Q: What does GGA-PBEsol give for TaNb2CN2 (P3m1, #156) (+1.5% biaxial strain in (0001), no Poisson relaxation)?
A: The DOS within ~0.2 eV of E_F is 0.415 states/eV per atom, the strain-induced change in total energy is 11.33 meV per atom and the mean in-plane normal stress in the tension-positive convention is 11.06 GPa.